Simulation summary

1. Ru2CoPt4Ge2Si2 (P3m1): MACE-MPA-0 (machine-learned potential) (remark: doubtful: the cell and its end members may not have kept one structure) E_mix (ref. Ru2Co5Ge2Si2 and Ru2Pt5Ge2Si2, both P3m1) 40.40 meV atom⁻¹